Computed values

| formula | case | method | remark | isotropic hf interaction constant a of ⁶⁹Ga [MHz] | b(⁶⁹Ga) (axial hf term, A∥ = a + 2b) [MHz] |
|---|---|---|---|---|---|
| wurtzite GaN | nitrogen vacancy complexed with a gallium vacancy, charge -1, spin 1/2, about C1 symmetry, nucleus: Ga with 4 N at 1.85 to 1.98 Å, 3.87 Å from the atom with the most spin | r²SCAN on HSE06 geometries | the isotropic part lacks core polarization; in a test radical the isotropic part was over 25% off the all-electron value | -13.7 | 0.28 |